Simulation summary

r2SCAN gives HfCoRu2C (P4/mmm) a Co–C nearest-neighbor distance of 1.92 Å, a Ru–C nearest-neighbor distance of 2.04 Å and a Hf–Ru nearest-neighbor distance of 2.80 Å. r2SCAN+rVV10 predicts that C10H10Cl2CoN2O2 (C2/c) has a N–H nearest-neighbor distance of 1.02 Å, a H–C nearest-neighbor distance of 1.08 Å, a C–O nearest-neighbor distance of 1.29 Å, a Co–O nearest-neighbor distance of 1.94 Å and a Co–Cl nearest-neighbor distance of 2.26 Å.